HISS gives V3B2 [P4/mbm] a D(E) averaged from about 0.2 eV below to about 0.2 eV above E_F of 0.196 states/eV per atom.
PET-MAD-S 1.6 (machine-learned potential) predicts that In3AlP3As [Amm2] has an E_f of -0.44 eV atom⁻¹.
r²SCAN gives BaEuIr2Ge6 [Amm2] a longitudinal acoustic velocity (polycrystalline average) of 4.214 km s⁻¹, a transverse acoustic velocity v_T in polycrystalline form of 2.319 km s⁻¹ and a Debye temperature from elastic constants of 281.2 K.
vdW-DF-cx gives HfZrGe2As2 [P4mm] (remark: doubtful) a D(E) averaged from about 0.2 eV below to about 0.2 eV above E_F of 0.366 states/eV per atom.
LDA predicts that VPd2Pt [P4/mmm] (remark: without LO-TO splitting) has an ω_max(Γ) of 226 1/cm.
r²SCAN predicts that Si3Se4 [Pbam] has a distance from Si to its farthest first-shell neighbor of 3.185 Å.
PET-OMAD-S (machine-learned potential) gives GaAlAsSb [P3m1] a K_0 of 55 GPa.
QSGW predicts that ZnAl2GeN4 [Pm] (in the ZnAl2SnN4 lattice) has a theoretical energy band gap of 3.56 eV.
PBEsol predicts that Pt6AlGe [I-42m] has a second-order elastic constant C33 of 322.5 GPa, a second-order elastic constant C44 of 46.51 GPa, a Poisson's ratio ν_H in the Hill approximation of 0.398, a longitudinal acoustic velocity (polycrystalline average) of 4.199 km s⁻¹, a transverse acoustic velocity v_T in polycrystalline form of 1.730 km s⁻¹ and a Debye temperature from elastic constants of 237.5 K.
mBEEF gives HfNiBi [F-43m] ((110) biaxial strain, ε = -3%) a theoretical energy band gap of 0.00 eV.
r²SCAN gives Rh5Cu [P4/mmm] (pressurized to 8 GPa) (remark: without LO-TO splitting) an ω_max(Γ) of 270 1/cm.
optPBE-vdW gives InGa4N2As3 [R3m] a lowest Γ-point phonon frequency excluding acoustic modes (imaginary reported as negative) of 33.65 1/cm.
rMS-RPBEl gives Sr2AgAl [C2] a theoretical energy band gap of 0.00 eV.
GFN1-xTB (tight binding) gives PbTe [P63/mmc] (-2.4% biaxial strain in the (11-20) plane) an energy relative to the unstrained structure of 9.560 meV atom⁻¹ and a mean in-plane stress σ_∥ (positive = tensile) of -2.132 GPa.
PET-MAD-S 1.6 (machine-learned potential) gives In3Ga3AlSb7 [R3m] a volume of 31.6 A^3/atom.
rVV10 gives ordered Ga2Se2.5S0.5 [Cm] (remark: doubtful: the gap is so narrow that the bands may be inverted) a harmonic mean of the directional hole effective masses of 0.578 m_e.
PBEsol gives InAl3SbAs3 [P3m1] a theoretical lowest direct band-gap energy E_dir of 0.432 eV.
r²SCAN+D3(BJ) gives Hf2SnS4Se2 [P3m1] a lattice parameter a of 3.686 Å, a c lattice constant of 18.05 Å, a D_calc of 5.955 g/cm^3 and a ⟨d_NN⟩ of 2.582 Å.
revTPSS gives Ca4MgTe5 [Immm] (remark: doubtful: it includes the strain energy of another functional's geometry) an E_f of -1.57 eV atom⁻¹.
r²SCAN predicts that BaSrO2 [P4/mmm] has a maximum phonon frequency at Γ (simulation cell) of 378.7 1/cm.
HSE06 gives TaAgGe2 [P4/nmm] a second-order elastic constant C33 of 188.4 GPa, a second-order elastic constant C44 of 54.62 GPa, a Poisson's ratio ν_H in the Hill approximation of 0.319, a longitudinal acoustic velocity (polycrystalline average) of 4.505 km s⁻¹, a transverse acoustic velocity v_T in polycrystalline form of 2.323 km s⁻¹ and a Debye temperature from elastic constants of 303.0 K.
HSE06 gives MnRh2Al3 [P4/mmm] (remark: doubtful) a volume of 13.7 A^3/atom.
LDA (VWN) predicts that CaTiNbIr2 [I-4m2] has a D(E) averaged from about 0.2 eV below to about 0.2 eV above E_F of 0.625 states/eV per atom.
PBEsol gives AgCu2Al [I-4m2] a D(E) averaged from about 0.2 eV below to about 0.2 eV above E_F of 0.310 states/eV per atom, an average band velocity magnitude at E_F of 9.778 10⁵ m/s, a G_Hill of 31.33 GPa, a Hill-averaged Young's modulus of 87.46 GPa, a second-order elastic constant C11 of 154.3 GPa and a second-order elastic constant C12 of 149.4 GPa.